Computed values

r²SCAN+rVV10 on rescaled r²SCAN geometries gives interstitial nitrogen (N_i) in Ag (#225) (lowest-energy site, N coordinated by 6 Ag, relative to gas-phase N2) (remark: the same calculation in r2SCAN missed its lab check on heats of solution) a solution energy (without zero-point energy) of 3.06 eV and a solution energy (with zero-point energy from r2SCAN) of 3.05 eV.

r2SCAN meta-GGA predicts that an O atom (bonded to 1 Ga and 3 Zn; 2.42 Å from the defect) at interstitial H (charge -1; as H on metal; nearest metals Zn at 1.7 Å, Ga at 1.8 Å, Zn at 2.6 Å, Ga at 2.7 Å and Zn at 2.7 Å) in a-Ga-Zn-O (cation ratio Ga:Zn = 1:1) (remark: such values missed their lab check; a learned potential made the glass; usually not the lowest form at this charge) has a quadrupole coupling C_Q of ¹⁷O of -3.60 MHz and a field-gradient asymmetry η of 0.75.

r2SCAN meta-GGA predicts that the Al-F pair (Al on Ru's site and F off-centre on a vacant Ru site) in Ru (#194) (96-site cell, d_pair = 3.19 Å, site-to-site distance 2.65 Å, no host neighbors in common, CN(F–Ru) = 3) (remark: this method missed its lab check on indium's pairs in Cu and Ag; may include binding to the vacancy beside F; the interaction reaches far, so further shells and periodic images may matter) has a binding energy (positive if they attract) of 0.223 eV.

r²SCAN with half a core hole predicts that an O atom (of a hydroxyl; neighbours Zn at 2.08 Å (which has 4 O), In at 2.17 Å (6 O), Zn at 2.21 Å (6 O); H at 0.972 Å; 0.97 Å from the defect) at interstitial H (charge +1; as a hydroxyl; nearest metals Zn at 2.5 Å, In at 2.6 Å, Zn at 2.7 Å, Ga at 2.9 Å and Zn at 2.9 Å) in In-Ga-Zn oxide (amorphous, 2:1:1 metal atomic ratio) (spectrum broadened by 1 eV, photon energies calibrated using the experimental ZnO peak) (remark: not checked against measurements; a learned potential made the glass; includes a lasting rearrangement of the glass) has a peak cross-section of the O K-edge absorption (the only peak) of 1.48 Mb.